DFT results

Within rev-vdW-DF2, a two-dimensional crystal of ordered NiS$_{0.5}$Se$_{0.5}$ (space group P4mm, #99) (1 ML) is found to have an energy of formation of -0.19 eV per atom.

Within r2SCAN+rVV10, TiSn$_{2}$Si$_{3}$O$_{12}$ (space group P2, #3) is found to have an energy of formation of -2.55 eV per atom.

Within DFT-PBE, Li3Al2GaO6 (space group C2/m) is found to have an energy of formation of -2.44 eV per atom.

Ti$_{2}$SO (space group Imm2, #44) was studied in DFT (LDA) (remark: doubtful: it includes the strain energy of another functional's geometry), where its energy of formation equals -2.10 eV per atom.

K$_{2}$NaAlAs$_{2}$ (space group Ibam, #72) was studied in DFT-PBEsol (remark: doubtful: it includes the strain energy of another functional's geometry), where its energy of formation equals -0.56 eV per atom.

Al$_{2}$ZnO$_{4}$ spinel was studied in r2SCAN+D3(BJ) (remark: doubtful: it includes the strain energy of another functional's geometry), where its energy of formation equals -2.89 eV per atom. When Al2ZnO4 (Fd-3m) is measured, the formation enthalpy is -2071.1 kJ/mol, or -3.0665 eV/atom (cubic, 298 K).

BSbO$_{4}$ (space group I$\bar{4}$, #82) was studied in rSCAN (remark: doubtful: it includes the strain energy of another functional's geometry), where its energy of formation equals -1.80 eV per atom.

Within DFT-PBE, CaCuP (space group P6$_{3}$/mmc, #194) is found to have an energy of formation of -0.88 eV per atom.

Na7Al3O8 (space group P-1) was studied in DFT-r2SCAN, where its energy of formation equals -2.37 eV per atom.

Within DFT (LDA), TaW (space group Cmmm, #65) (remark: doubtful: it includes the strain energy of another functional's geometry) is found to have an energy of formation of -0.03 eV per atom.

MgAg (space group C2/m, #12) was studied in DFT-PBE, where its energy of formation equals -0.21 eV per atom. When MgAg (B2, Pm-3m) is measured, the formation enthalpy is -37.6 kJ/mol.

Li$_{3}$Ga$_{2}$AlO$_{6}$ (space group C2/m, #12) was studied in DFT-PBE (remark: doubtful: it includes the strain energy of another functional's geometry), where its energy of formation equals -2.18 eV per atom.

MgCdTeSe (space group I2$_{1}$2$_{1}$2$_{1}$, #24) was studied in PBE+D3, where its energy of formation equals -0.79 eV per atom.

A sheet of In5GaTeSe5 was studied in PBE+rVV10L (remark: doubtful: it includes the strain energy of another functional's geometry), where its energy of formation equals -0.40 eV per atom.

A two-dimensional crystal of TaWS$_{4}$ (space group Cm, #8) (1 ML) was studied in DFT-PBE (remark: doubtful: it includes the strain energy of another functional's geometry), where its energy of formation equals -1.01 eV per atom.

A sheet of rhombohedral GeSe (space group R3m) (1 layer) was studied in optB88-vdW (remark: doubtful: it includes the strain energy of another functional's geometry), where its energy of formation equals -0.09 eV per atom.

HfSSe (space group P-3m1) was studied in SevenNet-l3i5+D3(BJ) (machine-learned potential), where its energy of formation equals -1.52 eV per atom.

Within SevenNet-l3i5+D3(BJ) (machine-learned potential), ZrTiO4 (space group Pmma) is found to have an energy of formation of -3.18 eV per atom. As measured, ZrTiO4 (Pbcn) has a formation enthalpy of -2024.1 kJ/mol (298 K).

ZrSnS$_{4}$ (space group P2/m, #10) was studied in PBE+D2 (remark: doubtful: it includes the strain energy of another functional's geometry), where its energy of formation equals -0.95 eV per atom.

Within DFT-PBE, Hf$_{3}$Zr$_{3}$Si$_{2}$O$_{16}$ (space group F222, #22) (remark: doubtful: it includes the strain energy of another functional's geometry) is found to have an energy of formation of -3.21 eV per atom.

ZrVP (space group Pnma) was studied in DFT (LDA) (remark: doubtful: it includes the strain energy of another functional's geometry), where its energy of formation equals -1.23 eV per atom.

Ge$_{3}$BrI$_{5}$ (space group P3m1, #156) was studied in DFT-r2SCAN (remark: doubtful: it includes the strain energy of another functional's geometry), where its energy of formation equals -0.50 eV per atom.

Within DFT-PBE, SnS2 (space group Pbcn) is found to have an energy of formation of -0.21 eV per atom. As measured, SnS2 (P-3m1) has a formation enthalpy of -167 kJ/mol (298 K).

Within r2SCAN+rVV10, a two-dimensional crystal of W$_{2}$MoS$_{4}$Se$_{2}$ (space group Cm, #8) (1 ML) (remark: doubtful: it includes the strain energy of another functional's geometry) is found to have an energy of formation of -0.81 eV per atom.